Within WC, InSnO3 (space group P-31m, No. 162) is found to have a theoretical lowest direct band-gap energy E_dir of 1.106 eV.

Within DFT-LDA, GaAl4P4As (space group R3m, No. 160) (under +3.6% shear between [0001] and [11-20]) is found to have a directionally averaged hole effective mass (harmonic mean) of 0.322 m_e, a strain energy per atom of 3.427 meV/atom and a shear stress of 1.494 GPa.

Hf2GeSiO8 (space group I-4) was studied in SevenNet-0 (machine-learned potential), where its second-order elastic constant C44 equals 75.37 GPa, its Poisson's ratio (Voigt–Reuss–Hill average) equals 0.323, its speed of sound (longitudinal, polycrystalline) equals 6.613 km s⁻¹, its transverse elastic wave velocity in the polycrystal equals 3.385 km s⁻¹ and its Θ_D (elastic) equals 520.8 K.

Ba4Ga3Ge (space group Pmm2, No. 25) was studied in WC (remark: doubtful: it includes the strain energy of another functional's geometry), where its E_f equals -0.53 eV/atom.

B1 AlN (+0.75% axial strain in the [001] direction) was studied in DFT (r2SCAN), where its electron band mass equals 0.40 m_e.

Within PBEsol+SOC, USn3 (space group Pm-3m) (remark: not the ground state; doubtful) is found to have a max. atomic spin moment m_s of 0.866 μ_B.

Within DFT (PBEsol), MgHg5SeTe5 (space group P3m1, No. 156) (-2.25% [1-100] uniaxial strain, lateral dimensions fixed) is found to have an index of refraction at 193 nm of 1.338 and a k at 193 nm of 2.137.

Within DFT (r2SCAN), Co4Fe3Ni (space group P-4m2, No. 115) is found to have a volume of 11.2 Å³/atom.

Within DFT (PBEsol), CdZnS2 (space group P3m1, No. 156) (biaxial ε_∥ = +1%, (0001) plane) is found to have an electron band mass of 0.14 m_e.

Within PBEsol+D3, chalcopyrite CuGaS2 (space group I-42d) (-2% uniaxial strain along [110]) is found to have a directionally averaged hole effective mass (harmonic mean) of 0.377 m_e. In experiments on unstrained CuGaS2 (chalcopyrite, I-42d), the hole mass is 0.69 m_e.

Within DFT (PBEsol), TiFe3Tl2 (space group P4/mmm, No. 123) is found to have a net spin moment of 0.98 μ_B/atom.

Within DD-r2SCANH, RbLiTeBr4Cl2 (space group C2, No. 5) is found to have a theoretical band gap of 4.31 eV.